{"compound": "Si: silicon with 3 Si removed, in charge state −2, structure 710c4a", "method": "PBEsol", "relative energy (starting structure = 0) [eV]": -1.70}
{"compound": "HfO2: polar orthorhombic HfO2 with 1 La, 1 O, 1 Y and 2 H added, and 2 Hf removed, in charge state −2, structure 2b546f", "method": "PBEsol", "relative energy (starting structure = 0) [eV]": -1.77}